NdMgNi4H7 (F-43m) by r2SCAN meta-GGA -> d<sub>NN</sub>(Ni–H) 1.62 Å, d<sub>NN</sub>(Mg–H) 1.99 Å, d<sub>NN</sub>(Nd–H) 2.70 Å
orthorhombic Ac<sub>2</sub>NBr<sub>3</sub> (Ibam) by r2SCAN+rVV10 shifted to the HSE06 gap -> photon energy at which the direct absorption coefficient reaches 1 μm⁻¹ 4.52 eV, computed optical absorption onset relative to E<sub>g</sub> 0.30 eV, photon energy at which the direct absorption coefficient reaches 10 μm⁻¹ 4.88 eV, direct absorption coefficient at 589 nm 0.00 per μm, theoretical maximum power conversion efficiency of a 0.5 μm thick solar cell from direct absorption 0.0 %
tetragonal BaHfN<sub>2</sub> (P4/nmm) by r2SCAN meta-GGA -> average QTAIM atomic volume of Ba 25.5 Å^3, average QTAIM atomic volume of Hf 11.7 Å^3, average QTAIM atomic volume of N 17.2 Å^3
K2SrPuBr6 (P21/c) by r2SCAN+U -> μ_0M_s 0.19 T